DFT results

DFT-HSE06 gives Cd3Al2Se6 (R3) a calculated Eg (direct) of 2.432 eV. DFT-r2SCAN predicts that Li3GdSb2 (P-3m1) (lattice fixed to that of Li3AcSb2) (remark: doubtful: the gap is so narrow that the bands may be crossed or inverted) has a calculated bandgap of 0.13 eV.